Calculated properties

[LDA] BaC3Cd2N6 [C2/m, No. 12] (remark: doubtful: it includes the strain energy of another functional's geometry): energy of mixing from CdCN2 and BaCN2 in the R-3m structure = 8.307 meV/atom
[PET-OMAD-S (machine-learned potential)] Ba2C3CdN6 [C2/m, No. 12] (remark: doubtful: the cell and its end members may not have kept one structure): energy of mixing from CdCN2 and BaCN2 in the R-3m structure = 17.73 meV/atom